Simulation summary

According to PBEsol, Mg2CdZnO4 (space group R-3m) has a mean electron mass of 0.25 m_e.
At the PBEsol level, Ga₄AlPAs₄ (space group R3m, no. 160) shows a mean electron mass of 0.06 m_e.
According to PBE, BiPTa₂O₄S₄ (space group Cm, no. 8) has a mean electron mass of 0.88 m_e.
At the PBE+D3(BJ) level, NaCl-type sodium hydride (+1.2% strain applied along the [001] axis) shows a mean electron mass of 0.47 m_e.
At the PBE level, LaTaO4 (space group P2/c) (+4.5% shear strain between [001] and [010]) (remark: doubtful) shows a mean electron mass of 1.79 m_e.
According to r2SCAN+rVV10, h-BN (space group P63/mmc) (at 3 GPa) has a mean electron mass of 0.46 m_e.
At the MS2 level, B₂NP (space group R3m, no. 160) shows a mean electron mass of 0.40 m_e.
At the r2SCAN+D3(BJ) level, Ga2S2Te (space group I41md) (+1.2% biaxial strain in the (001) plane) shows a mean electron mass of 0.43 m_e.
At the AM05 level, Al₃B₂P₂As₃ (space group R3m, no. 160) shows a mean electron mass of 0.37 m_e.
According to vdW-DF-C09, GaAl2BN4 (space group Pmm2) has a mean electron mass of 0.33 m_e.
At the BLYP level, Sn₃GeO₈ (space group Pmmm, no. 47) shows a mean electron mass of 0.16 m_e.
According to PBEsol, yttrium indium gallium nitride (YIn₃Ga₂N₆) (space group P3m1, no. 156) has a mean electron mass of 0.25 m_e.